Simulation summary

r2SCAN+rVV10 run on Cu2Se3O6 (P-1) finished: volume = 15.3 A^3/atom
r2SCAN+rVV10 run on NaAgAl2Te4 (I-4) finished: E_form = -0.58 eV/atom
r²SCAN run on BaPdInSn2 (I4mm) finished: shear modulus G = 26.7 GPa, modulus of elasticity = 69.5 GPa, Poisson's coefficient ν = 0.30, ρ_calc = 7.26 g/cc, inverse volume compressibility = 58.6 GPa, universal elastic anisotropy (AU) = 0.09
r²SCAN run on MgIrAgIn (F-43m) finished: shear modulus G = 33.8 GPa, modulus of elasticity = 93.2 GPa, Poisson's coefficient ν = 0.38, ρ_calc = 10.7 g/cc, inverse volume compressibility = 128 GPa, universal elastic anisotropy (AU) = 7.9